DFT results

## InAl2B3N6 (Cm)
DFT (r2SCAN) results
remark: doubtful: it includes the strain energy of another functional's geometry
energy of mixing from InAl5N6 and InB5N6 in the Cm structure: 250.4 meV/atom